Crystal, Space group, Case, Functional, Remark, Result
trigonal Ca3I8Sn, "P3m1, no. 156", biaxially strained by -0.5% in the (0001) plane, rev-vdW-DF2, -, perpendicular strain ε_⊥ along the (0001) normal 0.394 %
orthorhombic Bi5Ga6Sb, "Pmm2, no. 25", +1.6% uniaxial strain parallel to [100], r2SCAN, -, first-shell Bi bond distance (max.) 2.757 Å; mean transverse strain ε_trans -0.424 %
diantimony triselenide (Sb2Se3), -, "ultrathin sheet, biaxially strained in plane by +1%", HSE06, -, computed energy band gap 1.18 eV
defect chalcopyrite zinc selenogallate, "I-4, no. 82", -, PBE, -, electron band mass 0.13 m0
cubic CuNi, "Pm-3m, no. 221", -, WC, doubtful, DOS within ~0.2 eV of E_F 1.256 states/eV per atom
orthorhombic B7InN8, "Amm2, no. 38", -, PBE, -, computed minimum direct energy gap 0.938 eV
trigonal AsBr9Cs3Sb, "P3m1, no. 156", -, PET-OMat-S (machine-learned potential), -, B_0 9 GPa
tetragonal Ba2O6TaTi, "P4/mmm, no. 123", biaxially strained by -1% in the (100) plane, PBEsol, -, DOS within ~0.2 eV of E_F 0.221 states/eV per atom
In8Se5S3, P3m1, -, PBE+D3(BJ), -, computed energy band gap 0.43 eV
monoclinic B2CoNi3, "C2, no. 5", biaxially strained by -2.4% in the (100) plane, PBE, -, magnetic moment per atom 0.00 μB per atom
rhombohedral S4Se3Zn7, "R3m, no. 160", -, r2SCAN, -, density 4.676 g/cm3; average nearest-neighbor distance 2.361 Å; a-axis length 3.893 Å; cell length c 66.78 Å; ⟨d⟩ from the Zn site to its 4 NNs 2.385 Å
hexagonal GeNi4Pt, "P-6m2, no. 187", -, r2SCAN, -, average volume per atom 12.1 Å^3/atom